Within PW91, wurtzite gallium(III) nitride is found to have a shear modulus (VRH average) of 99.60 GPa, an E_Hill of 253.5 GPa, a second-order elastic constant C11 of 330.9 GPa, a second-order elastic constant C12 of 130.8 GPa, a second-order elastic constant C13 of 96.92 GPa and a second-order elastic constant C33 of 361.0 GPa. In experiments on GaN (P63mc), the shear modulus is 120 GPa (isotropic average), the Young's modulus is 323 GPa (single crystal, 298 K), the C11 is 390 GPa (wurtzite, single crystal, bulk), the C12 is 145 GPa (298 K), the C13 is 106 GPa (wurtzite) and the C33 is 398 GPa (wurtzite, single crystal, bulk).
Within BLYP, cubic strontium hafnate (Pm-3m) (P = 6 GPa) is found to have a volume per atom of 14 Å³/atom.
Cd4Se3Te (P3m1) (+1.5% uniaxial strain along [0001]) was studied in DFT-PBEsol, where its total energy per atom referenced to zero strain equals 1.129 meV/atom and its uniaxial stress (tension positive) equals 0.803 GPa.
In2PI (P3m1) ((0001) plane strained biaxially by +1.6%) was studied in PBE+D3(BJ), where its lattice parameter along the a axis equals 4.157 Å, its unit cell dimension c equals 23.47 Å, its density equals 5.496 g/cc, its mean NN distance equals 2.876 Å, its shortest I nearest-neighbour distance equals 3.084 Å and its maximum first-shell bond length around iodine equals 3.174 Å.
Within PET-OMAD-S (machine-learned potential), Sb3AlPAs3 (Pm) is found to have a lowest zone-center optical phonon frequency (negative if imaginary) of 47.93 cm^-1.
Within DFT-PBE, Mg4HfSiO8 (C2/m) (-2% uniaxial deformation along [010]) is found to have a maximum first-shell bond length around oxygen of 2.145 Å and an average transverse strain of 0.564 %.
Within DFT-PBEsol, Al5NP3As (Imm2) is found to have a S-wave velocity of the polycrystalline material of 4.103 km s⁻¹ and a θD from elastic constants of 516.6 K.
Within MS2, WReS2Te2 (P-6m2) (remark: doubtful: it includes the strain energy of another functional's geometry) is found to have a ΔHf of -0.3 eV per atom.
Within DFT-r2SCAN, TaNbC2 (P3m1) (lattice fixed to that of TaNbN2) is found to have a total density of states (TDOS) at EF of 0.603 states/eV per atom and a mean Fermi velocity ⟨vF⟩ of 4.341 10⁵ m/s.
Within r2SCAN+rVV10, SnWS4 (P2/m) (P = 1 GPa) is found to have a D(E) averaged from about 0.2 eV below to about 0.2 eV above EF of 0.265 states/eV per atom.
Within revPBE, Sr2HfZrO6 (Fm-3m) is found to have an electron effective mass m* of 0.52 m0.
zinc-blende indium(III) nitride was studied in DFT (LDA), where its shear modulus (VRH average) equals 55.35 GPa, its E_Hill equals 147.2 GPa, its ν (Hill average) equals 0.330, its HV (empirical estimate) equals 8.358 GPa, its longitudinal wave velocity of the polycrystalline aggregate equals 5.582 km s⁻¹ and its S-wave velocity of the polycrystalline material equals 2.813 km s⁻¹. In experiments on InN (wurtzite, P63mc), the Knoop hardness is 1140 kgf/mm².
Within MACE-MPA-0 (machine-learned potential), Li2CaMgAsPO8 (P3) is found to have a volume per atom of 11 Å³/atom.
In2PAs (P-4m2) (P = 0.5 GPa) was studied in DFT-PBE, where its volume per atom equals 28 Å³/atom.
BiRuLa2O6 (R3) (at 2.5 GPa) was studied in DFT-PBE, where its magnetic moment per atom equals 0.1 μB/atom.
Within vdW-DF-C09, NiBr2 (nickel(II) bromide) (R-3m) is found to have a lowest zone-center optical phonon frequency (negative if imaginary) of 112.2 cm^-1.